First-principles data

When an O atom (bonded to 1 Ga and 2 Zn; 3.51 Å from the defect) at interstitial H (charge +1; as a hydroxyl; nearest metals Ga at 2.3 Å, Zn at 2.6 Å, Zn at 2.9 Å, Zn at 3.6 Å and Zn at 3.6 Å) in amorphous InGaZnO4 of low density (5.53 g/cm³) is calculated with LAK on r2SCAN geometries (remark: such values missed their lab check; a learned potential made the glass; includes a lasting rearrangement of the glass), the C_Q(¹⁷O) is 3.53 MHz.